| formula | space group | theory | ΔH$_f$ [eV atom⁻¹] |
|---|---|---|---|
| Ti$_2$Ga$_2$C | P6$_3$/mmc | PBEsol | -0.63 |
| MgS$_2$ | Ibam | r2SCAN+D3 | -1.00 |
| SiSeS | I2$_1$2$_1$2$_1$ | HSE06 | -0.60 |
| Os$_2$ZrAl | Fm$\bar{3}$m | PBE | -0.41 |
| NaMoO$_3$F | P2$_1$/m | r2SCAN | -2.39 |
| SeBr$_2$Cl$_2$ | P2/c | r2SCAN+rVV10 | -0.32 |
| SrBi2O4 | I4/mmm | HSE06 | -1.60 |
| Li$_5$OBr$_3$ | Immm | PBEsol | -1.65 |
| Eu$_3$Rh$_8$B$_6$ | Fmmm | r2SCAN | -0.70 |
| LiCa$_2$CuSb$_4$ | P$\bar{4}$m2 | r2SCAN+rVV10 | -0.65 |
| NbSCl | R3m | PBE+D3 | -1.29 |
| Ti$_6$CuAl | Pm$\bar{3}$ | r2SCAN | -0.14 |
| LiSrN$_2$ | Amm2 | r2SCAN | -0.43 |
| matlockite-type strontium fluorobromide | P4/nmm | r2SCAN | -3.39 |
| NaAl$_2$ | Imma | r2SCAN | 0.08 |
| RbInSb2Te4 | R-3m | r2SCAN+rVV10 | -0.40 |